First-principles data

According to HSE06-D3(BJ)//r2SCAN+rVV10, the reaction AsH2C(CH3)3(g) → AsHC(CH3)3* + H* (dissociative adsorption; AsHC(CH3)3 goes to the Ga atom and H to the P atom) at two bonded surface atoms (bare Ga and bare P) on clean GaP(110) (1.25 nm² cell) (remark: not checked against measurements) has an adsorption energy before reaction (negative if bound) of -1.31 eV and a reaction energy (from the separated reactants to the product) of -1.33 eV.

At the RPBE//r2SCAN+rVV10 level, the ligand transfer F* + Sn(acac)2 → acac* + SnF(acac), which hands acac to the added Hf atom (originally bonded to 6 F) on HfF$_{4}$(100) with an extra HfF$_{4}$ formula unit (1.52 nm² surface cell) (remark: not checked against measurements) shows an adsorption energy before reaction (negative if bound) of -0.26 eV, a reaction energy (from the separated reactants to the separated products) of -0.73 eV, a reaction energy (from the separated reactants to the adsorbed products, before desorption) of -0.83 eV, a desorption energy of the gaseous product of 0.09 eV and a reaction energy (from the separated reactants to the separated products, in the surface's lowest form found) of -1.08 eV.